Simulation summary

r2SCAN shifted to the HSE06 gap gives CsNa(SH)2 (No. 87) a static refractive index n(0) of 1.75, an electronic dielectric constant of 3.05, a n at 589 nm of 1.79, a long-wavelength birefringence of 0.023, a birefringence at a wavelength of 589 nm of 0.024 and a constringence of 27. r2SCAN shifted to the HSE06 gap gives NaSm2IrO6 (No. 14) a static refractive index n(0) of 2.45, an electronic dielectric constant of 6.01, a n at 589 nm of 1.96, a long-wavelength birefringence of 0.378, a birefringence at a wavelength of 589 nm of 1.765 and an absorption threshold for vertical transitions at α = 1 μm⁻¹ of 1.52 eV. r2SCAN+rVV10 shifted to the HSE06 gap predicts that Rb2B2S7 (No. 15) has a static refractive index n(0) of 2.04, an electronic dielectric constant of 4.16, a n at 589 nm of 2.10, a long-wavelength birefringence of 0.289, a birefringence at a wavelength of 589 nm of 0.332 and a constringence of 22. r2SCAN+rVV10 shifted to the HSE06 gap predicts that C10H10AuCl5N2 (No. 72) has a static refractive index n(0) of 1.89, an electronic dielectric constant of 3.58, a n at 589 nm of 1.97, a long-wavelength birefringence of 0.292, a birefringence at a wavelength of 589 nm of 0.355 and an absorption threshold for vertical transitions at α = 1 μm⁻¹ of 3.28 eV.